First-principles data

WO3 in Pbcn; DFT-HSE06; calculated widest gap near the Fermi level: 2.876 eV; calculated gap between filled and empty levels: 2.876 eV [observed: WO3 (phase not stated): band gap = 2.7 eV (indirect, approximate)]